indium protactinium bromide In$_2$PaBr$_6$ in P2$_1$/c by r²SCAN+rVV10 -> Pa atomic magnetic moment μ(Pa) 0.96 μB
sodium rhenium fluoride Na$_2$ReF$_7$ in C2/c by r²SCAN shifted to the HSE06 gap -> refractive index at 13° from [001] at a wavelength of 589 nm 1.53, b-axis refractive index at 589 nm 1.55, refractive index at 589 nm in a direction 51° from the a axis 1.55
Ce4NpO10 in I4/mmm by r²SCAN -> ΔH$_f$ -3.7 eV/atom
barium cobalt germanide Ba$_3$Co$_4$Ge$_4$ in I$\bar{4}$3m by r²SCAN -> mean net atomic charge of Ba from Bader analysis 1.16 e, mean net atomic charge of Co from Bader analysis -0.13 e, mean net atomic charge of Ge from Bader analysis -0.74 e